Simulation summary

crystal; symmetry; method; remark; directional harmonic mean hole mass ⟨1/mh*⟩⁻¹ [m_e]
CsRbAlInO4; P2/m; DFT-r2SCAN; doubtful; 1.128